Computed values

compound; method; remark; shortest Ag-Ag distance [Å]
Σ3 (775̄)/(1̄ 1̄ 11)[11̄0] asymmetric tilt grain boundary in fcc Ag; DFT-r2SCAN; may depend on the cell's size; 2.75